DFT results

SrZn2Al6 (space group #123) / GAM / DOS near EF (about ±0.4 eV) 0.424 states/eV per atom
La4AgGa (space group #124), neutral vacant La site, 24 atoms/cell / DFT-PBEsol / DOS near EF (about ±0.4 eV) 1.232 states/eV per atom
WVS3Se (space group #44), neutral Se on the W site, pure-element reservoirs, 24-atom supercell / PET-OMat-S (machine-learned potential) (remark: doubtful: it includes the strain energy of another functional's geometry) / ΔEf 5.86 eV
ZrSiO4 (zirconium orthosilicate) (space group #141), Au at the Zr position, 1-in-6 replacement / DFT-r2SCAN (remark: doubtful) / net μ_spin per cell 0.111 Bohr magnetons / maximum local spin moment 0.054 Bohr magnetons
Ti3Co2Ga3 (space group P31m), neutral Ga vacancy, 24-atom cell / AM05 / DOS near EF (about ±0.4 eV) 0.680 states/eV per atom
Co6Cu(001) surface (space group #12), d_slab = 14.7 Å / DFT-PBEsol / net magnetic moment μ 1.42 μB per atom
RhPdAs (space group P4/nmm), (100) surface, 3.9 Å film / DFT-r2SCAN / DOS near EF (about ±0.2 eV) 0.425 states/eV per atom
InGa2As3 (space group #25), neutral vacant Ga site (site 3 of 3), pure-element reservoirs, 24-atom supercell / DFT-PBEsol (remark: doubtful) / ΔEf 2.92 eV